[PBE+U] RuCrO4 (space group Pc): ΔE_f = -1.78 eV/atom
[PBE+D3] monoclinic AsAl2BN4 (space group Pm, #6), +1.5% equibiaxial strain in (001): computed minimum direct band gap = 2.363 eV
[DFT-PBEsol] trigonal Ti3Ta3C4Si2 (space group P3m1, #156), +4.5% equibiaxial strain in (10-10): strain energy E_s = 54.82 meV atom⁻¹, average in-plane stress (tensile positive) = 15.44 GPa
[PET-OMat-S (machine-learned potential)] monoclinic Ru2GeSi (space group P21/m, #11): lowest q = 0 optical phonon frequency ν_opt (minus sign if imaginary) = 111.1 cm^-1
[DFT (r2SCAN)] LaZr3Si4 (space group Pm), -0.75% biaxial strain in the (001) plane: computed band gap E_g = 0.00 eV
[DFT-PBEsol] zirconium(IV) molybdate, sheet: effective mass of electrons = 0.65 m₀
[MACE-MPA-0 (machine-learned potential)] Sc2InGaO6 (space group R3), +1.5% shear strain between [0001] and [11-20]: strain energy E_s = 0.572 meV atom⁻¹, shearing stress = 1.039 GPa
[DFT-PBEsol] tetragonal hafnium cobalt nickel silicide HfCoNiSi2 (space group P4/nmm, #129): computed band gap E_g = 0.00 eV
[DFT-PBE] monoclinic hafnium zirconium nitride HfZr3N4 (space group C2/m, #12): electronic density of states near the Fermi level (within about 0.2 eV) = 0.330 states/eV per atom
[rev-vdW-DF2] Sn6S5Se (space group Amm2), -1% biaxial strain in the (001) plane: distance from tin to the furthest atom in its first coordination sphere = 2.962 Å, strain perpendicular to the (001) plane = 0.445 %
[DFT-PBE] rhombohedral Li2NbAsO6 (space group R3, #146): D_calc = 4.317 g cm⁻³, mean NN distance = 1.918 Å, cell length a = 5.097 Å, c-axis lattice parameter = 14.24 Å, As-site bond length averaged over the 6 nearest neighbours = 1.881 Å
[r²SCAN+rVV10] HfTiS4 (space group P2/m): lowest q = 0 optical phonon frequency ν_opt (minus sign if imaginary) = 68.35 cm^-1